Simulation summary

rocksalt vanadium carbide, pressure: 12 GPa by r2SCAN => DOS within ~0.2 eV of EF 0.519 states/eV per atom, avg. Fermi velocity vF 5.019 10⁵ m/s
ScNi2F8 in I-42m, #121 by PBE+U => E_form -2.79 eV atom⁻¹
CsFeMo2O8 in P-3m1, #164 by PBEsol => volume per atom 18.6 Å³ per atom
Cd2Zn5S6Se in R3m by PBE => volume per atom 22.2 Å³ per atom
TiSi3O8 in C2/m, #12 by revTPSS => volume per atom 8.6 Å³ per atom
B2CSe in P3m1, on the lattice of B2CS by rev-vdW-DF2 => frequency of the lowest Γ-point optical mode (negative values denote imaginary frequencies) 172.0 cm^-1
ErSi2 in P6/mmm, -1% biaxial strain in the (0001) plane by PBEsol => lattice parameter a 3.985 Å, lattice parameter c 3.840 Å, ρ_calc 7.027 g/cm3, average nearest-neighbour interatomic distance 2.533 Å, d_min(Si–first shell) 2.301 Å, first-shell Si bond distance (max.) 2.301 Å [measured: unstrained ErSi2 (P6/mmm): density 7.31 g/cm³ (X-ray density); unstrained ErSi2 (hexagonal, AlB2 type, P6/mmm): a = 3.799, c = 4.09 Å (Si-deficient, also given as ErSi1.7)]
HfSi5C4Ge2 in Pmm2, #25 by GFN1-xTB (tight binding) => volume per atom 15.1 Å³ per atom